Simulation summary

Formula & Space group & Functional & Formation energy [eV/atom] & measured \\
\hline
Ba$_{2}$Cr$_{2}$O$_{13}$Ti$_{4}$ & C2/m & hybrid DFT (HSE06) & -3.04 & - \\
nickel diphosphide (NiP$_{2}$) & Pbca & DFT (r2SCAN) & -0.44 & NiP2 (C2/c): formation enthalpy = -40 kcal/mol, or -0.578 eV/atom (298 K) \\
Nb$_{8}$O$_{12}$Rb$_{3}$ & I4/mmm & DFT-PBEsol & -2.20 & - \\
cupric nitrate (Cu(NO$_{3}$)$_{2}$) & Cmc2$_{1}$ & r2SCAN+U+rVV10 & -0.45 & Cu(NO3)2 (phase not stated): formation enthalpy = -73.4 kcal/mol (298 K) \\